DFT results

When LuScOsPt in F-43m (pair: Os Pt) is calculated with a learned potential, the lowest energy to swap two atoms with a machine-learned force field (MLFF-optimized cells, not reoptimized by DFT) is -0.17 eV and the MLIP energy of the most stable alternative ordering relative to the crystal (smallest cells, or any cell if clearly below the crystal, relaxed with the MLIP but not DFT) is -45 meV atom⁻¹.